First-principles data

Within ωB97M-V/SMD//B3LYP-D4, the reaction of SiH(NH2)2-NHSiH3 (H-rich nitride or polysilazane model cluster) with liquid water to break the Si–N bond (3 further explicit waters, in pure water, associative path) (remark: this method missed its lab check; the change with temperature is unreliable; ωB97M-V's Si-N barriers are far below those from measured etch rates) is found to have a maximum Gibbs energy rise from the reactants or any minimum to a later transition state at 80 °C of 83.6 kJ mol⁻¹, a decadic logarithm of the Eyring–Polanyi rate per bond in s⁻¹ at 80 °C in neat water of 0.5, a maximum Gibbs energy rise from the reactants or any minimum to a later transition state at 160 °C of 96.5 kJ mol⁻¹ and a decadic logarithm of the Eyring–Polanyi rate per bond in s⁻¹ at 160 °C in neat water of 1.3.
the aqueous cleavage of the Al-O bond of Al(OH)F(H2O)-OAl(OH)2(H2O) (a cluster model of Al2O3) by water (3 further explicit waters, in pure water, hydrolysis) was studied in ωB97M-V/SMD//B3LYP-D4 (remark: this method missed its lab check; the change with temperature is unreliable; the metal has fewer neighbors than in many solids, so may react far more easily than its film; the metal may hold too few waters; ωB97M-V's barriers on metals are below measured ones; forms with a further bridge, which can be much lower, were left out), where its maximum Gibbs energy rise from the reactants or any minimum to a later transition state at 80 °C equals 38.7 kJ mol⁻¹, its decadic logarithm of the Eyring–Polanyi rate per bond in s⁻¹ at 80 °C in neat water equals 7.1, its maximum Gibbs energy rise from the reactants or any minimum to a later transition state at 160 °C equals 47.1 kJ mol⁻¹ and its decadic logarithm of the Eyring–Polanyi rate per bond in s⁻¹ at 160 °C in neat water equals 7.3.
Within ωB97M-V/SMD//B3LYP-D4, the oxidation of the Si-Si linkage in Si(SiH3)2(OH)-SiH3 (a molecular model of silicon) in aqueous media with HOCl as the oxidant (3 further explicit waters, etchant at 1 mol/L, one-step oxidation) (remark: this method missed its lab check; the change with temperature is unreliable) is found to have a maximum Gibbs energy rise from the reactants or any minimum to a later transition state at 80 °C of 86.9 kJ mol⁻¹ and a log10(k_Eyring/s⁻¹) per bond at 80 °C with 1 mol/L etchant of 0.0.
Within ωB97M-V/SMD//B3LYP-D4, HCl attack on an Al(OH)2(H2O)-OAl(OH)2(H2O) cluster representing Al2O3 with Al–O bond rupture in aqueous medium (3 further explicit waters, etchant at 1 mol/L, its parts already together, a path on which the metal first binds the new group) (remark: this method missed its lab check; the change with temperature is unreliable; the metal has fewer neighbors than in many solids, so may react far more easily than its film; the metal may hold too few waters; ωB97M-V's barriers on metals are below measured ones; forms with a further bridge, which can be much lower, were left out) is found to have a maximum Gibbs energy rise from the reactants or any minimum to a later transition state at 80 °C of 62.8 kJ mol⁻¹ and a log10 of the reaction rate per bond in 1/s from the Eyring equation at 80 °C with the preassociated etchant complex at 1 M of 3.6.